Computed values

Sc2NiPtSe7 [Imma] was studied in LDA (remark: doubtful: it includes the strain energy of another functional's geometry), where its mixing energy relative to Sc$_{2}$Ni$_{2}$Se$_{7}$ and Sc$_{2}$Pt$_{2}$Se$_{7}$ in the Fd$\bar{3}$m structure equals 5.874 meV/atom.